* H interstitial defect near the Al₂O₃–In₀.₅Ga₀.₅As(110) interface, 0.1 Å into the In0.5Ga0.5As from interface 2, the lower (110) face of In0.5Ga0.5As against Al2O3, bonded to 1 As at charge +1, bonded to 1 Ga at charge -1: HISS (remark: one site in one model; one charge is only metastable; its depth differs with its charge; the same calculation in HSE06 missed its lab check) E_t − E_v (+1/0), In₀.₅Ga₀.₅As 1.33 eV
* As vacancy near the interface of pseudomorphic In₀.₅Ga₀.₅As on InP(001), 0.8 angstroms inside the In₀.₅Ga₀.₅As from interface 1: DFT-r2SCAN (remark: one site in one model; one charge is only metastable; the same calculation in HSE06 missed its lab check) E_t − E_v (+3/+2), In₀.₅Ga₀.₅As -0.31 eV, E_t − E_v (+3/+1), In₀.₅Ga₀.₅As -0.52 eV, E_t − E_v (+2/+1), In₀.₅Ga₀.₅As -0.73 eV, E_t − E_v (+1/0), In₀.₅Ga₀.₅As 0.45 eV, E_t − E_v (+1/-1), In₀.₅Ga₀.₅As 0.39 eV, E_t − E_v (0/-1), In₀.₅Ga₀.₅As 0.34 eV